A N substitutional on O (NO) in rhombohedral LaAlO3 (total magnetic moment 1 μB for q = +4 and 0 μB for q = +3) was studied in r2SCAN (remark: it has rearranged away from the named sites; one charge would lose its carrier to a band; such values missed their lab check), where its effective phonon energy at charge +4, +4/+3 configuration coordinate equals 29 meV, its relaxation energy in charge state +3, from the equilibrium geometry of charge state +4 equals 1.31 eV, its dimensionless Huang–Rhys coupling constant S for the defect relaxing in charge state +3 from its charge +4 geometry equals 33, its effective phonon energy at charge +3, +4/+3 configuration coordinate equals 34 meV and its PL FWHM (0 K, electron capture, initial charge +4) equals 0.59 eV. Within r2SCAN, an O atom (bonded to 2 In and 1 Zn; to 2 In and 2 Zn without the defect; 2.70 Å from the defect) at an O vacancy holding two H (charge 0; as two H on metals; the missing O was bonded to 2 In and 1 Zn; nearest metals Zn at 1.8 Å, In at 1.9 Å, In at 2.4 Å, In at 3.1 Å and Zn at 3.6 Å) in amorphous In-Zn oxide (In:Zn = 1:2) (remark: such values missed their lab check; a learned potential made the glass) is found to have a ¹⁷O NMR quadrupolar coupling parameter C_Q of 4.61 MHz and an EFG asymmetry parameter η of 0.89. An In atom (bonded to 6 O; 3.26 Å from the defect) at an O vacancy holding one H (charge -1; as H on metal; the missing O was bonded to 1 In, 1 Ga and 2 Zn; nearest metals Ga at 2.0 Å, Zn at 2.1 Å, Zn at 2.1 Å, In at 2.5 Å and Ga at 3.3 Å) in amorphous 3:1:2 indium-gallium-zinc oxide was studied in HSE06 on r2SCAN geometries (remark: such values missed their lab check, which had only other elements; a learned potential made the glass; it may ionize in a larger cell; metals trap two of the electrons, and in HSE06 such forms are almost never as stable as charge +1), where its ¹¹⁵In quadrupole coupling C_Q (eQV_zz/h) equals -191 MHz. HF-induced splitting of Si(GeH3)2(OH)-GeH3 (SiGe model cluster) at its Si–Ge bond with H3O⁺ as co-reactant under aqueous conditions (3 extra explicit H2O, [preassociated etchant] = 1 M, associative mechanism) was studied in LC-ωPBE-D3(BJ)/SMD//B3LYP-D4 (remark: this method missed its lab check; ωB97M-V's barriers for Ge and SiGe are far above those from measured etch rates), where its Gibbs free energy barrier at 25 °C (largest rise from the reactants or any preceding minimum) equals 127.2 kJ mol⁻¹ and its log10 k (Eyring, per bond, k in s⁻¹, 25 °C, 1 M preassociated etchant) equals -9.5. An O atom (bonded to 1 In and 3 Zn; 3.45 Å from the defect) at an O vacancy holding one H (charge +1; as H on metal; the missing O was bonded to 3 In; nearest metals In at 2.1 Å, In at 2.3 Å, In at 2.5 Å, Zn at 3.4 Å and In at 3.5 Å) in amorphous 5:1:6 indium-gallium-zinc oxide was studied in LAK on r2SCAN geometries (remark: such values missed their lab check; a learned potential made the glass), where its ¹⁷O NMR quadrupolar coupling parameter C_Q equals -2.51 MHz. the reaction Hf(MeCp)(CH3)* → Hf(CH3)* + (MeCp)* on Hf/N-terminated HfN(100) was studied in harmonic transition-state theory on rev-vdW-DF2 (remark: this method missed its lab check on barriers; DFT didn't follow the whole path), where its log10 of the rate constant of the forward reaction in s⁻¹ at 200 °C equals -4.9, its log10 of the rate constant of the forward reaction in s⁻¹ at 300 °C equals -1.9, its log10 of the rate constant of the forward reaction in s⁻¹ at 400 °C equals 0.3 and its log10 kb (s⁻¹ per site, unit coverages) at 300 °C equals 8.8. An unsupported (0001) film with a thickness of 1.1 nm, made of NbSi2 [P6222, #180] (conduction along [10-10] at 300 K, 5 atomic planes thick) was studied in PBEsol + non-self-consistent spin-orbit coupling on rescaled r2SCAN geometries (remark: not checked against measurements), where its ballistic conductance per unit width equals 7.57 G₀/nm, its conductance per unit cross-section in the ballistic limit equals 0.537 ×10¹⁵ S/m², its ballistic conductance per area normalized to the bulk value equals 1.54 and its conductivity normalised by its bulk value at the same constant τ equals 1.02. Within BEEF-vdW on rev-vdW-DF2 geometries, an ordered monolayer of the carboxylic acid C11H5F17O2 (R-COOH → RCOO* + H*, R = 1H,1H,2H,2H-perfluorodecyl, H* on a surface anion) on clean wurtzite ZnO(10-10) (1-molecule cell, 2.98 molecules/nm²) (remark: not checked against measurements) is found to have a ΔE_rxn per molecule (vs uncoated surface + gas, negative if favourable) of -3.05 eV. A Zr substitutional on Al (ZrAl) in α-Al2O3 (charge 0, 1 unpaired e⁻, defect conc. 1E20/cm³) was studied in PBEsol (partly with r2SCAN force constants) + T-matrix and Boltzmann transport (remark: the same calculation in r2SCAN missed its lab check; leaves out scattering by the defect's spin or reorientation; sensitive to a small gap between the defect's levels), where its average inverse phonon lifetime due to defects at 2 THz equals 2.4 ns⁻¹, its average inverse phonon lifetime due to defects at 3 THz equals 22 ns⁻¹, its average inverse phonon lifetime due to defects at 4 THz equals 250 ns⁻¹, its average inverse phonon lifetime due to defects at 6 THz equals 200 ns⁻¹, its average inverse phonon lifetime due to defects at 8 THz equals 140 ns⁻¹ and its average inverse phonon lifetime due to defects at 12 THz equals 150 ns⁻¹. Within harmonic transition-state theory on optB88-vdW//rev-vdW-DF2, SiH4* + Cl* → SiH3* + HCl* on Mo(321) (7.2 Cl/nm² precoverage) (cell cross-section 1.11 nm^2) (remark: the same calculation in rev-vdW-DF2 missed its lab check on clean surfaces' barriers; the barrier may be far too high, as the path may not begin at the reactant's lowest pose; the layer rearranges into a higher form than its reference, and a lower one may exist; the path's real top is probably higher; a lower path, on which other bonds change too, may exist; only an estimate, as no saddle converged) is found to have a log10 kb (s⁻¹ per site, unit coverages) at 300 °C of -12.1. Within PBEsol ΔSCF on r2SCAN+rVV10 geometries, a C atom (in C2H6NSb; bonded to 3 H and N; one of 2 alike) of the adsorbed product of the step O-Sb(NMe2)2* + H → O-Sb(NMe2)* + HNMe2 (earlier: Sb(NMe2)3 binds at O-H and loses NMe2 as HNMe2) on hydroxylated α-cristobalite SiO2(101) (single silanols, 4.9 OH/nm²) (0.61 nm⁻² coverage) (remark: not checked against measurements; the product may have lower forms; less sure, as electrons probably drifted into a level that the hole pulls down) is found to have a core-level C 1s binding-energy shift (relative to C bonded to 3 H and N in gaseous Sb(NMe2)3) of 0.05 eV. monoclinic (P21/c) HfO2 with Se on 1.56% of the anion sites (stress-free, Hf32O63Se cell) was studied in r2SCAN+rVV10, where its effective coordination number of hafnium equals 6.7, its mean interatomic distance from Hf to its bonded neighbors equals 2.132 Å, its effective coordination number of oxygen equals 3.4, its mean interatomic distance from O to its bonded neighbors equals 2.131 Å, its effective coordination number of selenium equals 3.6 and its mean interatomic distance from Se to its bonded neighbors equals 2.550 Å. A Ta atom (in C8H24N4Ta; bonded to 4 N, and to 2 Ni of the surface) of reacted Ta(NMe2)5 (split into C8H24N4Ta (on Ni and Si) and C2H6N (on Ni and Si)) on bare (010) surface of NiSi (space group Pnma, b < a and b < c) (0.44 nm⁻² coverage) was studied in r2SCAN on r2SCAN+rVV10 geometries (remark: the thin slab distorts; the surface is metastable, as it has a lower form; other products may be lower), where its ground-state partial charge on Ta from Bader analysis equals 2.22 e, its final-state Bader charge of Ta, including the core-hole charge equals 1.70 e and its increase in the adsorbate's Bader electron population with the core hole (an overestimate of the charge transfer) equals 1.17. Within optB88-vdW//rev-vdW-DF2, AlCl2(ads) on (Al,Co)-terminated CoAl(110) with P preadsorbed at 5.5 nm⁻² (cell cross-section 0.91 nm^2) (remark: the same calculation in rev-vdW-DF2 missed its lab check on clean surfaces; the program warned about an electronic state) is found to have a formation energy (reference species: Al(s), HCl(g), H2(g)) of -4.03 eV and a coverage-induced change in adsorption energy from the clean surface (positive if weaker) of -0.04 eV. Within ωB97M-V/C-PCM//B3LYP-D4, the aqueous oxidation of the Ge-Si bond of GeH2(SiH3)-SiH3 (a cluster model of SiGe) by H2O2 with H3O⁺ (3 further explicit waters, etchant at 1 mol/L, its parts already together, one-step oxidation) (remark: this method missed its lab check; the change with temperature is unreliable; ωB97M-V's barriers for Ge and SiGe are far above those from measured etch rates) is found to have a log10 k (Eyring, per bond, k in s⁻¹, 80 °C, 1 M preassociated etchant) of -9.1. Within rev-vdW-DF2, CNH adsorbed on Al/Cu-terminated η2-CuAl(001) (axes b < c < a) is found to have an adsorbate net charge from Bader charge analysis of -2.14 e, a ΔΦ upon adsorption (1 adsorbate per 1.23 nm²) of -0.18 eV and a highest harmonic wavenumber of the adsorbate of 3300 cm⁻¹.